DFT results

InGaZnO₄ (amorphous, quench rate = 270 K/ps), Zn atom (neighbours O at 1.91, 1.95, 2.03 and 2.05 Å; H at 1.79 Å; nearest metal Ga at 3.05 Å; 1.79 Å from the defect) at interstitial H (charge 0; as H on metal; nearest metals Zn at 1.8 Å, Zn at 2.0 Å, In at 2.3 Å, Ga at 2.7 Å and Ga at 3.1 Å) / r²SCAN (remark: a learned potential made the glass; the isotropic part lacks core polarization; this form is never the stable one in HSE06) / A_iso(⁶⁷Zn): -63.8 MHz / ⁶⁷Zn hyperfine principal value (smallest in magnitude): -54.3 MHz / ⁶⁷Zn hyperfine principal value (intermediate in magnitude): -57.5 MHz / largest-magnitude principal value of the ⁶⁷Zn hyperfine tensor: -79.6 MHz
a-Ga-Zn-O (cation ratio Ga:Zn = 1:2), Zn atom (neighbours O at 1.90, 1.90, 1.98 and 2.22 Å; nearest metal Ga at 2.84 Å; 4.76 Å from the defect) at an O vacancy (charge +1; the missing O was bonded to 1 Ga and 2 Zn; nearest metals Ga at 1.7 Å, Zn at 2.0 Å, Zn at 2.3 Å, Ga at 3.2 Å and Ga at 3.5 Å) / HSE06 on r2SCAN geometries (remark: not checked against measurements; a learned potential made the glass; the isotropic part lacks core polarization; this form is never the stable one in HSE06) / A_iso(⁶⁷Zn): 18.2 MHz / ⁶⁷Zn hyperfine principal value (smallest in magnitude): 17.0 MHz / ⁶⁷Zn hyperfine principal value (intermediate in magnitude): 17.8 MHz / largest-magnitude principal value of the ⁶⁷Zn hyperfine tensor: 20.0 MHz
amorphous InGaZnO_x (In/Ga/Zn molar ratio 5/1/3), Zn atom (neighbours O at 1.92, 1.93 and 1.94 Å; nearest metal Zn at 2.89 Å; 2.0 Å from the defect) at an O vacancy (charge +1; the missing O was bonded to 2 In and 2 Zn; nearest metals Zn at 2.0 Å, Zn at 2.0 Å, In at 2.5 Å, In at 2.7 Å and Zn at 2.8 Å) / r²SCAN (remark: not checked against measurements; a learned potential made the glass; it may ionize in a larger cell; the isotropic part lacks core polarization; this form is never the stable one in HSE06) / A_iso(⁶⁷Zn): 83.0 MHz / ⁶⁷Zn hyperfine principal value (smallest in magnitude): 75.0 MHz / ⁶⁷Zn hyperfine principal value (intermediate in magnitude): 79.0 MHz / largest-magnitude principal value of the ⁶⁷Zn hyperfine tensor: 95.0 MHz
a-In-Zn-O (cation ratio In:Zn = 1:1), Zn atom (neighbours O at 1.87, 1.93 and 2.12 Å; nearest metal In at 2.90 Å; 2.32 Å from the defect) at an O vacancy holding one H (charge 0; as H on metal; the missing O was bonded to 2 In and 2 Zn; nearest metals In at 2.0 Å, Zn at 2.1 Å, In at 2.2 Å, Zn at 2.3 Å and Zn at 3.0 Å) / HSE06 on r2SCAN geometries (remark: not checked against measurements; a learned potential made the glass; it may ionize in a larger cell; the isotropic part lacks core polarization; this form is never the stable one in HSE06) / A_iso(⁶⁷Zn): 117 MHz / ⁶⁷Zn hyperfine principal value (smallest in magnitude): 107 MHz / ⁶⁷Zn hyperfine principal value (intermediate in magnitude): 112 MHz / largest-magnitude principal value of the ⁶⁷Zn hyperfine tensor: 133 MHz
amorphous InGaZnO_x (In/Ga/Zn molar ratio 4/1/1), Zn atom (neighbours O at 1.87, 1.91 and 1.93 Å; nearest metal In at 3.05 Å; 1.96 Å from the defect) at an O vacancy holding one H (charge 0; as H on metal; the missing O was bonded to 1 In and 2 Ga; nearest metals In at 1.9 Å, Zn at 2.0 Å, In at 2.4 Å, In at 2.5 Å and Ga at 3.4 Å) / LAK on r2SCAN geometries (remark: not checked against measurements; a learned potential made the glass; the structure isn't a minimum in HSE06; the isotropic part lacks core polarization; this form is never the stable one in HSE06) / A_iso(⁶⁷Zn): -1.0 MHz / ⁶⁷Zn hyperfine principal value (smallest in magnitude): -5.5 MHz / ⁶⁷Zn hyperfine principal value (intermediate in magnitude): -8.1 MHz / largest-magnitude principal value of the ⁶⁷Zn hyperfine tensor: 10.8 MHz
amorphous InGaZnO_x (In/Ga/Zn molar ratio 5/1/6), Zn atom (neighbours O at 1.97, 2.00 and 2.07 Å; nearest metal Zn at 2.86 Å; 1.85 Å from the defect) at an O vacancy (charge +1; the missing O was bonded to 4 Zn; nearest metals Zn at 1.8 Å, Zn at 1.8 Å, Zn at 1.9 Å, Zn at 2.1 Å and Ga at 3.4 Å) / LAK on r2SCAN geometries (remark: not checked against measurements; a learned potential made the glass; it may ionize in a larger cell; the isotropic part lacks core polarization; this form is never the stable one in HSE06) / A_iso(⁶⁷Zn): 80.0 MHz / ⁶⁷Zn hyperfine principal value (smallest in magnitude): 73.0 MHz / ⁶⁷Zn hyperfine principal value (intermediate in magnitude): 76.0 MHz / largest-magnitude principal value of the ⁶⁷Zn hyperfine tensor: 90.0 MHz
amorphous Ga-Zn oxide (Ga:Zn = 2:1), Zn atom (neighbours O at 1.94, 2.02 and 2.02 Å; H at 1.80 Å; nearest metal Ga at 2.78 Å; 1.8 Å from the defect) at an O vacancy holding one H (charge 0; as H on metal; the missing O was bonded to 2 Ga and 1 Zn; nearest metals Ga at 1.7 Å, Ga at 2.1 Å, Zn at 2.2 Å, Ga at 3.1 Å and Ga at 3.3 Å) / r²SCAN (remark: not checked against measurements; a learned potential made the glass; it may ionize in a larger cell; the isotropic part lacks core polarization; this form is never the stable one in HSE06) / A_iso(⁶⁷Zn): 48.6 MHz / ⁶⁷Zn hyperfine principal value (smallest in magnitude): 46.4 MHz / ⁶⁷Zn hyperfine principal value (intermediate in magnitude): 47.2 MHz / largest-magnitude principal value of the ⁶⁷Zn hyperfine tensor: 52.1 MHz
amorphous Ga-Zn oxide (Ga:Zn = 1:5), Zn atom (neighbours O at 1.89, 1.91, 1.99 and 2.05 Å; nearest metal Zn at 2.85 Å; 6.27 Å from the defect) at an O vacancy holding one H (charge 0; as H on metal; the missing O was bonded to 1 Ga and 3 Zn; nearest metals Ga at 1.7 Å, Zn at 2.2 Å, Zn at 2.3 Å, Zn at 2.7 Å and Zn at 3.3 Å) / LAK on r2SCAN geometries (remark: not checked against measurements; a learned potential made the glass; it may ionize in a larger cell; the isotropic part lacks core polarization; this form is never the stable one in HSE06) / A_iso(⁶⁷Zn): 13.3 MHz / ⁶⁷Zn hyperfine principal value (smallest in magnitude): 12.3 MHz / ⁶⁷Zn hyperfine principal value (intermediate in magnitude): 12.7 MHz / largest-magnitude principal value of the ⁶⁷Zn hyperfine tensor: 14.9 MHz